{"compound": "Y3NiSn3", "space_group": "C2/m, No. 12", "method": "HSE06", "computed band gap [eV]": 0.00}
{"compound": "Y4N2Te3", "space_group": "C2/m", "method": "HSE06", "computed band gap [eV]": 1.58}
{"compound": "PbSnSe2", "space_group": "Cm", "method": "HSE06", "computed band gap [eV]": 0.93}
{"compound": "CsSr5N10", "space_group": "P4/mmm, No. 123", "method": "HSE06", "computed band gap [eV]": 0.00}
{"compound": "kyanite (Al2SiO5)", "space_group": "P-1, No. 2", "method": "HSE06", "computed band gap [eV]": 7.76, "experiment": "band gap = 9.4 eV (kyanite, 300 K, normal-incidence specular reflectance)"}
{"compound": "TaAsO4", "space_group": "Pna21, No. 33", "method": "DD-RSH-CAM with spin-orbit coupling", "computed band gap [eV]": 5.42}
{"compound": "CuNb3O8", "space_group": "Cmcm", "method": "HSE06", "computed band gap [eV]": 2.08, "experiment": "CuNb3O8 (P21/c): band gap = 1.3 eV (300 K)"}
{"compound": "GaTaW8Se3S15", "space_group": "P-3m1", "method": "r2SCAN+rVV10", "computed band gap [eV]": 1.39}
{"compound": "ScSbO4", "space_group": "Pnc2, No. 30", "method": "evGW0", "computed band gap [eV]": 5.13}
{"compound": "Cs2Li2Ge4Ta2O15", "space_group": "R32, No. 155", "method": "HSE06", "computed band gap [eV]": 5.04}
{"compound": "TlAgUS3", "space_group": "Cmcm, No. 63", "method": "HSE06", "computed band gap [eV]": 1.96}
{"compound": "NaFeS2", "space_group": "P-4m2, No. 115", "method": "r2SCAN+rVV10", "computed band gap [eV]": 0.93}